With RPBE + harmonic transition-state theory on rescaled r2SCAN geometries and vibrations, we obtain for diffusion of interstitial S in W (tungsten) (Pm$\bar{3}$n, No. 223) (under 1 bar each of H2S and H2, as if the solution stayed dilute and no compound formed) (remark: not checked against measurements) a base-10 logarithm of the permeability in atoms per meter per second at 100 °C of -48.2, a base-10 logarithm of the permeability in atoms per meter per second at 400 °C of -17.9 and a base-10 logarithm of the permeability in atoms per meter per second at 800 °C of -3.8. Calculations on a complex of W at the Hf position and Si at the Hf position in ordered Hf$_{0.5}$Zr$_{0.5}$O$_2$ (Pc, No. 7) (polar orthorhombic phase, Hf and Zr in alternate (001) planes, charge -1, spin 3/2, about C1 symmetry, nucleus: Zr with 7 O at 2.06 to 2.30 Å, 3.34 Å from the atom with the most spin) with HSE06 hybrid DFT (remark: hardly checked against measurements for such a metal; the isotropic part lacks core polarization) yield an anisotropic component (A∥ − A$_{iso}$)/2 of the ⁹¹Zr hyperfine tensor of 0.27 MHz. With HSE06 on r2SCAN geometries, we obtain for an O atom (bonded to 3 In and 1 Zn; 3.59 Å from the defect) at an O vacancy holding one H (charge +1; as H on metal; the missing O was bonded to 3 In and 1 Zn; nearest metals Zn at 2.0 Å, In at 2.1 Å, In at 2.2 Å, In at 2.8 Å and In at 3.5 Å) in amorphous In-Zn oxide (In:Zn = 2:1) (remark: such values missed their lab check; a learned potential made the glass; the sign means little, as η is near 1) a NQCC C_Q for ¹⁷O of -2.80 MHz. Calculations on the ligand transfer F* + SiCl2(CH3)2 → Cl* + SiFCl(CH3)2, which hands Cl to a top Hf atom (originally bonded to 6 F) on ($\bar{1}$11) HfF$_4$ surface (1.78 nm² cell) with r2SCAN+rVV10 (remark: not checked against measurements) yield an energy of the most strongly bound state found relative to the separated reactants of -1.02 eV and an energy change from the most tightly bound state found to the separated products of 0.75 eV. Calculations on Ge-doped InN (P63mc, 6.25% of In sites substituted, 2.0×10²¹ cm⁻³) (periodic array of neutral dopants, at the undoped r2SCAN lattice, no spin-orbit coupling) with HSE06 on r2SCAN geometries (remark: not checked against measurements) yield a Fermi level relative to the conduction band minimum in the rigid-band model of the undoped host with the same number of electrons of 2.099 eV and a DOS(E$_F$) of the pristine host under equivalent rigid-band electron doping of 2.7e+21 per eV per cm³. Calculations on an O atom (bonded to 4 In; 2.69 Å from the defect) at an O vacancy holding one H (charge +1; as H on metal; the missing O was bonded to 4 In; nearest metals In at 2.0 Å, In at 2.0 Å, In at 2.3 Å, In at 3.6 Å and In at 3.6 Å) in amorphous phase of In-Ga-Zn-O with 5:1:3 cation stoichiometry with HSE06 on r2SCAN geometries (remark: such values missed their lab check; a learned potential made the glass) yield a NQCC C_Q for ¹⁷O of -2.74 MHz. Calculations on Mn at the Si position in Si$_2$N$_2$O (disilicon dinitride oxide) (Cmc2$_1$, No. 36) (charge -1, spin 2, about C1 symmetry, nucleus: Si with 1 O at 1.62 Å and 3 N at 1.68 to 1.74 Å, 3.01 Å from the atom with the most spin) with r2SCAN on HSE06 geometries yield a site spin magnetisation (Voronoi-cell integration) of 0.013 electrons. With DFT (PBEsol), we obtain for randomly placed Mg atoms on Al sites in IrAl (Pm-3m) (11.8 per 100 lattice sites, or 24% of the Al sites) a typical Mg–Mg nearest-neighbor distance of 2.97 Å, a typical separation of Mg from its nearest Al neighbour of 2.98 Å, a typical separation of Mg from its nearest Ir neighbour of 2.61 Å, a typical Al–Al nearest-neighbor distance of 3.00 Å, a typical separation of Al from its nearest Ir neighbour of 2.55 Å and a typical Ir–Ir nearest-neighbor distance of 2.95 Å. With PBEsol on HSE06 geometries, we obtain for C on Al's site next to La on Al's site in alpha-Al2O3 (R-3c) (charge +2, spin 1/2, about C1 symmetry, nucleus: O with 2 Al at 1.83 to 1.85 Å, 1 O at 2.08 Å and 1 La at 2.14 Å, with the most spin) an isotropic ¹⁷O hyperfine constant A$_{iso}$ of -63.7 MHz, a ¹⁷O anisotropic HFCC A$_{aniso}$ (A∥ = A$_{iso}$ + 2A_aniso) of -68.6 MHz, an eQV_zz/h at the ¹⁷O nucleus of -6.73 MHz and a site spin magnetisation (Voronoi-cell integration) of 0.418 electrons. Calculations on Cu at the B position in BN (boron nitride) (F$\bar{4}$3m, No. 216) (charge -1, spin 1/2, about Cs symmetry, nucleus: B with 4 N at 1.51 to 1.59 Å, 2.57 Å from the atom with the most spin, mean of 2 alike) with DD-PBE0 on HSE06 geometries yield an isotropic hyperfine parameter a for ¹¹B of -2.43 MHz, a ¹¹B anisotropic hyperfine constant b (A∥ = a + 2b) of 1.01 MHz, a C$_Q$(¹¹B) of -0.57 MHz and a site spin magnetisation (Voronoi-cell integration) of 0.002 electrons. Calculations on Pd on Ga's site in wurtzite GaN (P63mc) (charge -1, spin 1, about Cs symmetry, nucleus: N with 3 Ga at 1.90 to 1.91 Å and 1 Pd at 2.14 Å, 2.14 Å from the atom with the most spin) with r2SCAN on HSE06 geometries (remark: in a test radical the isotropic part was over 25% off the all-electron value) yield a ¹⁴N isotropic hyperfine coupling constant of 19.1 MHz and a ¹⁴N anisotropic hyperfine constant b (A∥ = a + 2b) of 5.42 MHz. Calculations on MoI$_4$ adsorbed on the Si-terminated Mo$_3$Si(110) surface precovered with 17.7 Si atoms/nm² (1.35 nm² cell) with r2SCAN+rVV10//rev-vdW-DF2 (remark: the same calculation in rev-vdW-DF2 missed its lab check on clean surfaces; the surface itself rearranges; it may split as it lands; the search may have missed a lower arrangement of the layer) yield a coverage-induced change in adsorption energy from the clean surface (positive if weaker) of 0.65 eV. Calculations on a complex of Zr at the Ga position and Fe at the Ga position in β-gallium oxide (charge +1, spin 5/2, on the Ga site with 6 O at a mean 2.00 Å and the Ga site with 6 O at a mean 2.00 Å, about C1 symmetry, nucleus: Ga with 4 O at 1.83 to 1.86 Å, 3.29 Å from the atom with the most spin) with HSE06 hybrid DFT (remark: the isotropic part lacks core polarization) yield a principal value of A(⁶⁹Ga) closest to zero of 4.27 MHz, a gallium-69 hyperfine parameter along the principal axis of second-strongest coupling of 4.86 MHz and a largest-magnitude principal value of the ⁶⁹Ga hyperfine tensor of 7.05 MHz. With HSE06 on r2SCAN geometries, we obtain for an O atom (bonded to 2 In and 2 Zn; 3.05 Å from the defect) at an O vacancy holding one H (charge -1; as H on metal; the missing O was bonded to 2 In and 2 Zn; nearest metals In at 1.9 Å, Zn at 2.1 Å, Zn at 2.1 Å, In at 2.2 Å and Zn at 3.5 Å) in a-In-Zn-O (cation ratio In:Zn = 1:2) (remark: such values missed their lab check; a learned potential made the glass; it may ionize in a larger cell; metals trap two of the electrons, and in HSE06 such forms are almost never as stable as charge +1) a NQCC C_Q for ¹⁷O of -2.23 MHz. With RPBE on rescaled rev-vdW-DF2 geometries, we obtain for Sc in place of one Rh atom in the top plane of the Rh(110) surface (remark: the same calculation in rev-vdW-DF2 missed its lab check on pure metals) a reaction energy ΔE for host + Sc(s) → Sc-substituted host + Rh(s) of -2.70 eV. Calculations on N on O's site next to a vacancy of O in cubic Y2O3 (Ia-3) (charge +2, spin 1/2, about C1 symmetry, nucleus: Y with 4 O at 2.16 to 2.24 Å and 1 N at 2.21 Å, 2.21 Å from the atom with the most spin) with r2SCAN on HSE06 geometries (remark: the isotropic part lacks core polarization) yield an isotropic part of the ⁸⁹Y hyperfine tensor of -31.1 MHz and an anisotropic ⁸⁹Y hyperfine parameter b (A∥ = a + 2b) of -8.62 MHz. Calculations on a ferroelectric Pca2_1 HfO$_2$(001) film sandwiched between Ti-terminated TiN(111) electrodes under short-circuit conditions (8 cation planes thick, rock-salt TiN strained to fit the film, abrupt single-domain model, polarization counted from cubic fluorite, polarized from bottom to top, with one O moved from the film's outermost layer into the electrode at the bottom interface, one per 79 Å², neutral cell) with LDA on r2SCAN+rVV10 geometries (remark: the same calculation in r2SCAN+rVV10 missed its lab check; an electrode reconstructed; the defect may be spread over several sites; includes a slide or shear of the stack) yield a net energy of relocating that O atom into the electrode of 0.60 eV. With rev-vdW-DF2, we obtain for NO adsorbed on Ir(111) precovered with 1.9 (Cp) per nm² (1.61 nm² cell) (remark: this method missed its lab check on clean surfaces; the layer has a lower arrangement that the search missed) an adsorption energy E$_{ads}$ (negative = bound) of -2.30 eV. With optB88-vdW on rev-vdW-DF2 geometries, we obtain for an ordered monolayer of the carboxylic acid C13H10O2 (R-COOH → RCOO* + ½ H2, R = biphenyl-4-yl) on bare (110)-oriented tantalum surface (4.35 molecules per nm², 2 per cell) (remark: not checked against measurements; a carboxylate has bent over, and binds through its carbon too) a monolayer formation energy per molecule from the uncoated substrate and the vapor (negative values favorable) of -4.21 eV. With HISS, we obtain for a complex of Ga at a substitutional site and Au at a substitutional site in diamond cubic silicon (net spin 1 μB at charge -1 and 0 μB at charge -2) (remark: such values missed their lab check) a PL band width W(0 K) for hole capture by the -2 state of 0.12 eV. With HSE06 on r2SCAN geometries, we obtain for an O atom (bonded to 3 In and 1 Zn; 3.07 Å from the defect) at an O vacancy holding one H (charge +1; as H on metal; the missing O was bonded to 2 In and 2 Zn; nearest metals Zn at 1.9 Å, Zn at 1.9 Å, In at 2.1 Å, In at 2.5 Å and Zn at 3.7 Å) in amorphous phase of In-Ga-Zn-O with 3:1:1 cation stoichiometry (remark: such values missed their lab check; a learned potential made the glass) a NQCC C_Q for ¹⁷O of 1.05 MHz. Calculations on gaseous Ta(NtBu)Br (name: bromo(tert-butylimido)tantalum) with binary-encounter-Bethe (BEB) theory on G0W0 levels//ωB97X-D3(BJ) (remark: not checked against measurements; a ground state's spin is unsure; spin-contaminated) yield a Maxwellian electron-impact ionization rate coefficient at T$_e$ = 2 eV of 1.4e-15 m³/s, a Maxwellian electron-impact ionization rate coefficient at T$_e$ = 3 eV of 8.2e-15 m³/s, a Maxwellian electron-impact ionization rate coefficient at T$_e$ = 5 eV of 4.3e-14 m³/s and a Maxwellian electron-impact ionization rate coefficient at T$_e$ = 10 eV of 1.9e-13 m³/s. Calculations on AlH$_3$(N(CH$_3$)$_3$) on the Al-terminated Ni$_2$Al$_3$(10$\bar{1}$1) surface with rev-vdW-DF2 yield a ΔZPE_ads of 0.08 eV, a net atoms-in-molecules (AIM) charge of the adsorbate of -0.78 e, a ΔΦ upon adsorption (1 adsorbate per 1.21 nm²) of -1.24 eV and a wavenumber of the stiffest harmonic adsorbate mode of 3045 1/cm. Calculations on a complex of Sc at the Mg position and F at the O position in periclase (magnesium oxide) (charge 0, spin 1, about Cs symmetry, nucleus: F with 3 Mg at 1.95 to 1.98 Å and 1 Sc at 2.34 Å, part of the defect, 2.34 Å from the atom with the most spin) with PBEsol on HSE06 geometries (remark: the ground state is unsure; not a gapped ground state in this method) yield a site spin magnetisation (Voronoi-cell integration) of 0.136 electrons. With r2SCAN-D4//ωB97X-D3(BJ), we obtain for the gas-phase dissociative electron attachment e⁻ + LaEt2(OH) → LaEt(OH) + C2H5⁻ (remark: not checked against measurements) an E$_{th}$ (thermochemical, 0 K) of 2.72 eV. Calculations on an O atom (bonded to 1 In and 2 Ga; to 2 In and 2 Ga without the defect; 3.04 Å from the defect) at an O vacancy holding two H (charge 0; as two H on metals; the missing O was bonded to 3 In and 1 Zn; nearest metals In at 2.2 Å, Zn at 2.2 Å, In at 2.3 Å, In at 2.5 Å and Ga at 3.2 Å) in amorphous phase of In-Ga-Zn-O with 4:1:1 cation stoichiometry with LAK on r2SCAN geometries (remark: such values missed their lab check; a learned potential made the glass) yield a NQCC C_Q for ¹⁷O of 4.81 MHz. Calculations on a V_In defect in the vicinity of the interface between Al$_2$O$_3$ and the As-terminated (001) surface of In$_{0.5}$Ga$_{0.5}$As (5.4 Å into the In0.5Ga0.5As from interface 2, the lower As-terminated (001) face of In0.5Ga0.5As against Al2O3, at a site bonded to 4 As) with HSE06 hybrid DFT (remark: one site in one model; the defect moves or rebonds away from this site; this method missed its lab check) yield an A$_{iso}$(115In) of the atom with the highest spin population, q = +2 of 5003.3 MHz. Calculations on an O atom (bonded to 1 Zn at 1.98 Å and 2 In at 2.01 to 2.03 Å; 3.0 Å from the defect's centre; 1.0 Å into the amorphous InGaZnO4 from the interface) at an O vacancy (charge 0; 2.2 Å into the amorphous InGaZnO4 from the interface) in a stack of amorphous SiO2 on amorphous InGaZnO4 with HSE06 ΔSCF (remark: atoms' shifts narrowly missed their lab check; one small model of the interface) yield an O 1s core-level shift relative to the same atom in the defect-free structure of 0.05 eV. With LAK on r2SCAN geometries, we obtain for an In atom (neighbours O at 2.06, 2.15 and 2.21 Å; nearest metal In at 3.29 Å; 2.86 Å from the defect) with the most spin in its sphere at an O vacancy holding one H (charge 0; as H on metal; the missing O was bonded to 2 In and 1 Ga; nearest metals Ga at 1.9 Å, In at 2.3 Å, In at 2.4 Å, In at 2.9 Å and Ga at 3.2 Å) in a-InGaZnO$_4$ at a low density of 5.24 g/cm³ (remark: a learned potential made the glass; this form is never the stable one in HSE06) a s-like net spin within the atom's PAW radius of 0.217 electrons, an on-site p spin magnetisation within the PAW radius of 0.055 electrons and a net spin of d character in the atom's projector augmented-wave sphere of 0.001 electrons. With optB88-vdW on rev-vdW-DF2 geometries, we obtain for an ordered monolayer of the amine C10H6F17N (R-NH2 → RNH2*, R = 1H,1H,2H,2H-perfluorodecyl) on bare (111)-oriented gold surface (remark: not checked against measurements; without the herringbone reconstruction; a small difference, which magnifies errors) a grafting energy per additional molecule between grafting densities of 2.29 and 2.75 nm⁻² (negative = favourable) of -1.9 eV and a grafting energy per additional molecule between grafting densities of 2.75 and 3.43 nm⁻² (negative = favourable) of -1.7 eV. Calculations on a surface O atom (bonded to H and 3 La; donating an H bond to O; 0.4 Å above the adsorbate-free surface's top heavy atom) beside reacted HCOOH (split into CHO2 (on La) and H (on O)) on adsorbate-free hexagonal La$_2$O$_3$(0001) (coverage 0.83 per nm²) with r2SCAN on r2SCAN+rVV10 geometries (remark: other products may be lower; a little less sure, as it converged slowly) yield a Bader charge on O in the core-hole state, including the charge of the hole of -0.86 e. With LAK ΔSCF on r2SCAN geometries, we obtain for a Zn atom (with a share of the trapped electrons; neighbours O at 1.91, 1.96 and 2.48 Å; nearest metal Ga at 2.51 Å; 1.54 Å from the defect) at an O vacancy holding one H (charge -1; as H on metal; the missing O was bonded to 1 In, 1 Ga and 2 Zn; nearest metals Zn at 1.5 Å, Ga at 1.7 Å, Zn at 2.0 Å, In at 2.6 Å and Ga at 3.5 Å) in amorphous In-Ga-Zn oxide (In:Ga:Zn = 1:3:6) (remark: not checked against measurements; a learned potential made the glass; metals trap two of the electrons, and in HSE06 such forms are almost never as stable as charge +1; without the cell's charged background, about 0.2 eV higher per unit of positive charge) a Zn 2p binding energy relative to the average for zinc in the defect-free film of 0.27 eV.